First-principles data

1. BaSrHg4 (F-43m): HSE mean density of states in a window of roughly ±0.4 eV centred on EF 0.613 states/eV per atom
2. trigonal Al5 As1 In1 N5 (P3m1): HISS mean density of states in a window of roughly ±0.4 eV centred on EF 0.059 states/eV per atom
3. HfNb2TiO8 (Pm): GGA-PBEsol mean density of states in a window of roughly ±0.4 eV centred on EF 0.237 states/eV per atom
4. WTi2SiC4 (P3m1), Ta substituting for W, 1 in 4: HSE mean density of states in a window of roughly ±0.4 eV centred on EF 0.168 states/eV per atom
5. tetragonal Cu1 Ni1 Ru2 (P4/mmm): HSE mean density of states in a window of roughly ±0.4 eV centred on EF 0.779 states/eV per atom
6. Y3NiGa3Si2 (P31m), neutral Si vacancy, 27-atom cell: SOGGA11 mean density of states in a window of roughly ±0.4 eV centred on EF 0.441 states/eV per atom
7. orthorhombic Ba1 Ga2 Ni1 (Cmcm), Fe-for-Ni substitution, 1/8 substitution: HSE mean density of states in a window of roughly ±0.4 eV centred on EF 0.433 states/eV per atom, spin polarisation in the vicinity of the Fermi level 0.21 %, highest spin moment of any atom 2.971 μB
8. anti-NiAs-type niobium(III) nitride, Pt-for-Nb substitution, 1/18 substitution: TM mean density of states in a window of roughly ±0.4 eV centred on EF 0.244 states/eV per atom
9. tetragonal Ca1 Sb1 Sc1 (P4/nmm), neutral Xe interstitial, cell size N_atoms = 24: GAM mean density of states in a window of roughly ±0.4 eV centred on EF 0.925 states/eV per atom
10. trigonal Ga5 Rh1 Zr3 (P31m), neutral Ga-on-Zr antisite, cell size N_atoms = 27: optPBE-vdW mean density of states in a window of roughly ±0.4 eV centred on EF 0.440 states/eV per atom
11. cubic Co1 Mn1 Pt1 Ti1 (F-43m): r²SCAN mean density of states in a window of roughly ±0.4 eV centred on EF 0.461 states/eV per atom, spin polarisation in the vicinity of the Fermi level 50.02 %, highest spin moment of any atom 3.867 μB
12. 2H-niobium(IV) selenide, Cl-for-Se substitution, 1/16 substitution: LDA (remark: doubtful: the cells may differ in a second way, such as a distortion that only some of them made, so their differences needn't come from the stated change) mean density of states in a window of roughly ±0.4 eV centred on EF 0.640 states/eV per atom
13. trigonal As2 Cr1 Hf1 (P-3m1), Ta-for-Hf substitution, 1/8 substitution: r²SCAN mean density of states in a window of roughly ±0.4 eV centred on EF 0.406 states/eV per atom, M_tot per cell 0.012 μB, highest spin moment of any atom 3.169 μB
14. cubic Cr1 Ge1 V6 (Pm-3): r²SCAN mean density of states in a window of roughly ±0.4 eV centred on EF 0.881 states/eV per atom
15. InSb2AlAs4 (I-4): LAK mean density of states in a window of roughly ±0.4 eV centred on EF 0.380 states/eV per atom
16. orthorhombic Al2 Cu2 Zn1 (Pmmn): GGA-PBEsol mean density of states in a window of roughly ±0.4 eV centred on EF 0.262 states/eV per atom
17. D022 NbAl3 (I4/mmm): TM mean density of states in a window of roughly ±0.4 eV centred on EF 0.180 states/eV per atom
18. triclinic Al2 As3 Ga6 N5 (P1), neutral H interstitial, cell size N_atoms = 32: r2SCAN+SOC mean density of states in a window of roughly ±0.4 eV centred on EF 0.099 states/eV per atom
19. tetragonal Al5 Cu1 Ta2 (P4/mmm), neutral missing Al atom (next to 8 Al and 4 Ta), cell size N_atoms = 32: GGA-PBEsol mean density of states in a window of roughly ±0.4 eV centred on EF 0.724 states/eV per atom
20. tetragonal Co2 Ir1 Ti3 (P4/mmm): HSE mean density of states in a window of roughly ±0.4 eV centred on EF 0.424 states/eV per atom, spin polarisation in the vicinity of the Fermi level 52.44 %, highest spin moment of any atom 1.743 μB
21. NbMo2ReS8 (Pmm2): r2SCAN+D3(BJ) mean density of states in a window of roughly ±0.4 eV centred on EF 0.360 states/eV per atom
22. CoPt3 (Pm-3m), Rh substituting for Co, 1 in 8: HSE mean density of states in a window of roughly ±0.4 eV centred on EF 0.549 states/eV per atom, spin polarisation in the vicinity of the Fermi level -4.03 %, highest spin moment of any atom 2.485 μB
23. tetragonal In3 Mg1 Pd4 (I4/mmm): GGA-PBEsol mean density of states in a window of roughly ±0.4 eV centred on EF 0.348 states/eV per atom
24. LuNi4Cd (F-43m), neutral Ni-on-Cd antisite, 24-atom cell: GGA-PBEsol mean density of states in a window of roughly ±0.4 eV centred on EF 1.113 states/eV per atom